Calculated properties

formula; symmetry; case; functional; remark; pair interaction energy E_int (negative values indicate attraction) [eV]
Al4 C8 Sb1 Ti11; No. 6; close dopant pair; PET-OMat-S (machine-learned potential); -; 0.072
B4 Fe1 W7; No. 38; dopants on mutually distant sites; GGA-PBEsol; doubtful: the cell, or its vacuum, may be too small for this result; 0.162
Cd1 Se12 Ta5; No. 143; close dopant pair; HSE06+D3(BJ); doubtful: it includes the strain energy of another functional's geometry; -0.175
Pb1 Ta7 W8; No. 38; mid pair; GGA-PBEsol; doubtful; -0.137
Mg4Pd9AuP4; Cm; far pair; GGA-PBEsol; doubtful; 0.712
Sr6Au9Ag3Al10Cd2; P2; close pair; r²SCAN; doubtful; 0.079
Al7 Ge1 Ti4; No. 2; close dopant pair; vdW-DF3-opt1; doubtful: it includes the strain energy of another functional's geometry; 0.197
I2 P1 Ta2 Te7; No. 1; dopants on mutually distant sites; rVV10; -; -0.394
Ag2 Ga2 I1 Mg2 Se5; No. 8; mid pair; GGA-PBEsol; doubtful; -0.205
B15 Ga3 O2 P16; No. 8; mid pair; BEEF-vdW; doubtful: it includes the strain energy of another functional's geometry; -5.025
Se4 Ta7 Y1; No. 44; dopants on mutually distant sites; PET-OMAD-S (machine-learned potential); doubtful: it includes the strain energy of another functional's geometry; -2.664
Ta3Mo3S5NSe6; -; sheet, middle pair; GGA-PBEsol; doubtful: the reference from which the result counts may be unsound; -0.371
Bi10 Ge3 Se2 Te21; No. 143; close dopant pair; HSE; doubtful: it includes the strain energy of another functional's geometry; -0.346
Ca4 O16 Pb1 Y7; No. 5; mid pair; SevenNet-l3i5+D3(BJ) (machine-learned potential); -; -0.153
Ba2 Ga4 P1 Se7; No. 3; dopants on mutually distant sites; r2SCAN+D3(BJ)-ATM; doubtful: it includes the strain energy of another functional's geometry; -0.003
Ir8 O15 Si1; No. 146; close dopant pair; HSE; doubtful: it includes the strain energy of another functional's geometry; 2.708
Mg2Cu4Si2S2SbTe5; P1; far pair; SevenNet-l3i5+D3(BJ) (machine-learned potential); -; -0.044
Ta4B7P; Pmm2; middle pair; GGA-PBEsol; doubtful; -0.788
Al7 Cd1 Co2 Cu4 Ru2; No. 107; close dopant pair; r²SCAN; doubtful: the reference from which the result counts may be unsound; -1.043
Cd6 Hg2 P1 S7; No. 35; mid pair; r2SCAN+D3(BJ)-ATM; doubtful: it includes the strain energy of another functional's geometry; 0.009
Ba9 K9 Sb8 Te1; No. 160; close dopant pair; r2SCAN+rVV10; doubtful; 0.133
Cu1 S6 Se1 Sn1 Y3; No. 1; close dopant pair; GGA-PBEsol; -; -0.174
Cu1 Ga7 Te9; No. 1; mid pair; HSE; doubtful: it includes the strain energy of another functional's geometry; -3.085
Ta6S11Br; P31m; close pair; MACE-MPA-0 (machine-learned potential); doubtful: it includes the strain energy of another functional's geometry; 0.127
Al1 Ge8 Sn5 Te14; No. 1; close dopant pair; MACE-MPA-0 (machine-learned potential); doubtful: the cells may differ in a second way, such as a distortion that only some of them made, so their differences needn't come from the stated change; -0.029
Al13 Ge2 P10 Sb5; No. 1; close dopant pair; r²SCAN; doubtful: the reference from which the result counts may be unsound; 0.262
Cd1 Hf5 Si4; No. 83; mid pair; SCAN+rVV10; doubtful: it includes the strain energy of another functional's geometry; -0.151
Cs8SeCl5Br2; Imma; middle pair; HSE12s; doubtful: it includes the strain energy of another functional's geometry; 0.023
FeCo11Ni3Cu3; P31m; middle pair; EAM (force field); -; -0.009
Cd4 S6 Se1 Zn3; No. 5; dopants on mutually distant sites; rev-vdW-DF2; doubtful: it includes the strain energy of another functional's geometry; 0.002
Pt7 Sc4 Zn1; No. 1; close dopant pair; rev-vdW-DF2; doubtful: it includes the strain energy of another functional's geometry; 0.420
In12Ga3Si2N13; C2; far pair; HSE; doubtful: it includes the strain energy of another functional's geometry; -0.727